DFT results

formula & symmetry & system & functional & remark & result & lab value \\
\hline
TaIr3 & Pm-3m & on the lattice of CrIr3 & GGA-PBEsol & - & computed band gap 0.00 eV & - \\
O$_{3}$PbSe & - & 2D sheet, -1.5% biaxial strain in its plane & GGA-PBEsol & - & mean distance to the nearest neighbour 1.829 Å; height between the outermost atoms 2.729 Å; shortest distance from Pb to its first shell of neighbours 2.307 Å; longest distance from Pb to its first shell of neighbours 2.600 Å & - \\
GeO$_{8}$Si$_{2}$Sn & Pm & - & MACE-MPA-0 (machine-learned potential) & - & bulk modulus 228 GPa & - \\
CrVO4-type O$_{4}$PV & Cmcm & -2.25% biaxial strain in the (001) plane & r²SCAN & doubtful & energy relative to the unstrained cell 10.06 meV/atom & - \\
CoPtPdNi & Pmmm & - & EAM (force field) & without LO-TO splitting & highest zone-center phonon frequency 258 cm⁻¹ & - \\
Mn$_{2}$Ni$_{5}$Pt & Pmmm & +1% uniaxial strain along [100] & GGA-PBEsol & - & density of states within about 0.2 eV of the Fermi level 1.059 states/eV per atom; spin polarisation near the Fermi level 12.67 %; largest spin moment on one atom 3.118 μB; energy relative to the unstrained cell 0.556 meV/atom; uniaxial stress, positive in tension 1.793 GPa & - \\
B20 MnSi & P213 & +3% biaxial strain in the (111) plane & GGA-PBE & - & lattice constant a 4.585 Å; density 5.731 g/cm³; mean distance to the nearest neighbour 2.309 Å; shortest distance from Si to its first shell of neighbours 2.258 Å; longest distance from Si to its first shell of neighbours 2.902 Å; strain normal to the (111) plane -1.644 % & unstrained MnSi (P213): density 5.9 g/cm³ (288 K); unstrained MnSi (cubic, P213): a = 4.56 Å \\
AlGa$_{2}$Sb$_{3}$ & P3m1 & - & GGA-PBE & - & shear modulus (Hill average) 27.91 GPa; Young's modulus (Hill average) 69.33 GPa; elastic constant C11 86.01 GPa; elastic constant C12 26.24 GPa; elastic constant C13 20.72 GPa; elastic constant C33 95.61 GPa & - \\
As$_{3}$GaIn$_{2}$ & P6$_{3}$mc & - & LDA & - & volume 25.8 Å³ per atom & - \\
Al$_{2}$LaO$_{6}$Y & R32 & -1.5% biaxial strain in the (0001) plane, other dimensions held & GGA-PBE & - & hole mass (harmonic mean over directions) 1.664 m_e; energy relative to the unstrained cell 8.012 meV/atom; mean in-plane stress, positive in tension -7.758 GPa & - \\
PtS$_{4}$Se$_{2}$Sn$_{2}$ & - & 2D sheet, -0.8% biaxial strain in its plane & HSE06@PBE & - & computed band gap 2.09 eV & - \\
ordered Zn$_{0.5}$Hg$_{0.5}$Se & P4/mmm & at 1.5 GPa & LAK & - & volume 22.4 Å³ per atom & - \\